Calculated properties

| Formula | Theory | Result |
|---|---|---|
| Pnma GeSe(100) on P42/mnm GeO2(100) | r2SCAN+rVV10 | ideal work of separation 0.31 J/m²; shortest nearest-neighbor distance across the interface 2.95 Å; interfacial dipole -0.72 eV |
| NbRu(110)/Ti2AlC(0001) interface | r2SCAN+rVV10 | ideal work of separation 5.02 J/m²; shortest nearest-neighbor distance across the interface 2.72 Å; contact potential difference Φ(NbRu) − Φ(Ti2AlC) -0.28 eV |